Formula  Case  Theory  Remark  Result
non-crystalline In–Ga–Zn oxide with [In]:[Ga]:[Zn] = 2:1:3  Zn atom (bonded to 4 O; 3.55 Å from the defect) at an O vacancy (charge +2; the missing O was bonded to 2 In and 1 Zn; nearest metals Zn at 2.1 Å, In at 2.2 Å, In at 2.3 Å, In at 3.3 Å and Zn at 3.5 Å)  r²SCAN  such values missed their lab check; a learned potential made the glass  quadrupole coupling C_Q of ⁶⁷Zn 23.5 MHz; field-gradient asymmetry η 0.60
clean NiSi(010) (Pnma setting, b the shortest axis)  Si atom (bonded to 3 C and Cl) of intact adsorbed SiMe3Cl, 0.89 nm⁻² coverage  r2SCAN ΔSCF on r2SCAN+rVV10 geometries  not checked against measurements; the thin slab distorts; the surface is metastable, as it has a lower form; at best metastable, as a reacted form is lower; the hole is probably overscreened in this small cell  core-level Si 2p3/2 binding-energy shift (relative to Si bonded to 3 C and Cl in gaseous SiMe3Cl, after adding the adsorbate-free surface's work function) -0.62 eV; final-state (screening) part of the Si 2p3/2 shift (relative to Si bonded to 3 C and Cl in gaseous SiMe3Cl, after adding the adsorbate-free surface's work function) -1.69 eV
O2 as a molecular interstitial in a low-density model of amorphous InGaZnO4 at 5.53 g/cm³  at a void-edge site hosting molecular O2 (S = 1) at q = 0, neither O coordinated to a metal, EF = EC, O2 gas reference  HSE06  a learned potential made the glass; not checked against measurements, and a related check on crystals missed; without dispersion; one site in one model  formation energy (charge 0) 0.62 eV; formation energy (charge -1) 0.11 eV
α-cristobalite SiO2(101) with 4.9 single silanols per nm²  band of the antisymmetric Si-Cl stretch of Cl bonded to Si (2 modes per cell) at the reacting site after the step O-H* + Si(nPr)Cl3 → O-SiCl3* + C3H8, 1.6 nm² cell  rev-vdW-DF2  not checked against measurements; the product may have lower forms  infrared intensity (per cell, field normal to the surface) 1.2 km/mol
(-111)-oriented monoclinic HfO2 after surface hydroxylation (2.3 × 10¹⁴ terminal and 2.3 × 10¹⁴ bridging OH groups/cm²)  surface O atom (bonded to 3 Hf, and to Hf of the adsorbate; 1.3 Å below the adsorbate-free surface's top heavy atom) beside the adsorbed product of the step O-Hf(OMe)3* + H2O → O-Hf(OH)(OMe)2* + MeOH (earlier: Hf(OMe)4 monomer binds at O-H and loses OMe as MeOH), 0.76 nm⁻² coverage  r2SCAN+rVV10  the product may have lower forms  shortest bond length O-Hf 2.21 Å; longest bond length O-Hf 2.27 Å; bond length O-Hf (to the adsorbate) 2.12 Å
Ag_W in a-Ta40W35Si25  avg. over sites  r²SCAN  not checked against measurements; a learned potential made the glass; only 2 sites gave a value  substitution energy (against bulk Ag and bulk W) 1.15 eV
charge-compensated Y/Si co-doped polar orthorhombic ZrO2 (Pca2_1) with Y on 6.25% and Si on 3.12% of cation sites and vacancies on 1.56% of O sites  zero stress, single Zr29Y2SiO63 SQS, homogeneous polarization switching via the tetragonal phase  r²SCAN  not checked against measurements  switching barrier 40.2 meV per formula unit; energy of the reversed state relative to the start, with the dopants left in place 38.6 meV per formula unit; spontaneous polarization (half the charge switched along c) 40.0 μC/cm²
monomeric TMA on germanium(100)-(2×1) with one H atom on each dimer atom  associative (non-dissociative) adsorption at 0.78 nm⁻²  ωB97M-V//r2SCAN+rVV10  not checked against measurements  adsorption energy (against half a free Al2Me6 molecule) -0.14 eV